Calculated properties

Compound	Space group	System	Theory	Remark	Result
Ta3Ru4Cu	Pmmm	uniaxial strain ∥ [001]: +3%	HISS+SOC	-	calculated band gap 0.00 eV
Hf4ZnC2S	P-6m2	-	MACE-MPA-0 (machine-learned potential)	without LO-TO splitting	highest Γ-point phonon frequency 452 cm-1
BeZn4Te5	I-4m2	-	GGA-PBEsol	-	formation energy per atom -0.38 eV per atom
Y2S2Se	Immm	-	GGA-PBEsol	-	static refractive index n(0) averaged over directions 2.568
Ti3NbMoGe3	P4mm	-	HSE12s	-	mean atomic volume 16.1 Å^3/atom
NaTbO2	I41/amd	-	GGA-PBEsol	without LO-TO splitting	highest Γ-point phonon frequency 391 cm-1
2H-copper aluminum dioxide	-	-	PBE0	-	calculated minimum direct band gap 4.653 eV
Zr6MoSn	Pm-3	-	PET-MAD-S 1.6 (machine-learned potential)	-	vL (polycrystal) 4.635 km s⁻¹; vt (polycrystal) 2.430 km s⁻¹; Debye temperature ΘD from the average sound velocity 290.1 K